First-principles data

ScTa2O6 (P321)
functional: DFT-HSE06
theoretical electronic band gap: 0.00 eV